With r²SCAN, we obtain for interstitial P diffusion in TiAlN2 (I4_1/amd) (equilibrium site P in place of an ejected N, saddle of highest energy on the (001) in-plane path, P with 2 nearest N and 1 nearest Al, host Al moved off lattice sites) a lower vibrational energy ħω of P perpendicular to the migration path (host atoms fixed) of 59 meV and an energy ħω of the higher of the two P modes transverse to the diffusion path (frozen lattice) of 75 meV.
Calculations on P_i in dinickel silicide (Pnma) (most stable site, P takes a site of Si and pushes that atom out, P next to 9 Ni, host Ni/Si displaced off the lattice sites) with r²SCAN yield a P vibrational energy ħω (lowest of three modes, frozen host lattice) of 37 meV, a P LVM energy (middle of 3 modes, fixed host) of 49 meV and a highest of the three localised-mode energies of phosphorus (frozen host) of 58 meV.